Computed values

Calculations on the reaction Si-H + HBr → Si-Br + H2 of one molecule with one Si-H bond in hydrogenated amorphous silicon carbonitride (a-SiCN:H, 21 at.% H, Si46N32C26H28 cell) (cleavage of one 1.49 Å bond chosen for a low-lying transition state, between an attacked Si bonded to 1 H and 3 C and a leaving H bonded to 1 Si) with transition-state theory on r2SCAN+rVV10 (remark: not checked against measurements; the glass is a bond-switching model; no tunnelling or back reaction) yield a lg A at 25 °C (prefactor A in s⁻¹, incl. ZPVE contribution) of 13.1, a lg A at 400 °C (prefactor A in s⁻¹, incl. ZPVE contribution) of 13.1 and a lg A at 900 °C (prefactor A in s⁻¹, incl. ZPVE contribution) of 13.1.